compound  space group  method  result
Fe₃Ni₃Rh₂  Pmmm  r2SCAN  first-neighbor distance r(Ni–Ni) 2.52 Å; distance between the nearest iron and rhodium atoms 2.54 Å; distance between the nearest iron and nickel atoms 2.55 Å
Sr2Rh2Cu  Immm  r2SCAN  distance between the nearest rhodium and copper atoms 2.60 Å; first-neighbor distance r(Rh–Rh) 2.60 Å; distance between the nearest strontium and rhodium atoms 3.16 Å
Ra2EuBiO6  C2/m  r2SCAN  distance between the nearest bismuth and oxygen atoms 2.11 Å; distance between the nearest europium and oxygen atoms 2.27 Å; distance between the nearest radium and oxygen atoms 2.99 Å
SrLa2Sn9  P4/mmm  r2SCAN  distance between the nearest lanthanum and tin atoms 3.39 Å; first-neighbor distance r(Sn–Sn) 3.39 Å; distance between the nearest strontium and tin atoms 3.39 Å
HfCu₄Al₈  I4/mmm  r2SCAN  first-neighbor distance r(Cu–Cu) 2.51 Å; distance between the nearest copper and aluminum atoms 2.52 Å; distance between the nearest hafnium and aluminum atoms 2.98 Å
NaAuUS₃  Cmcm  r2SCAN  distance between the nearest gold and sulfur atoms 2.31 Å; distance between the nearest uranium and sulfur atoms 2.70 Å; distance between the nearest sodium and sulfur atoms 2.89 Å
Ra2AmSnO6  Fm-3m  r2SCAN  distance between the nearest tin and oxygen atoms 2.09 Å; distance between the nearest americium and oxygen atoms 2.22 Å; distance between the nearest radium and oxygen atoms 3.04 Å
Cs₂MgPu₂Se₆  C2/m  r2SCAN+rVV10  distance between the nearest magnesium and selenium atoms 2.80 Å; distance between the nearest plutonium and selenium atoms 2.82 Å; distance between the nearest cesium and selenium atoms 3.58 Å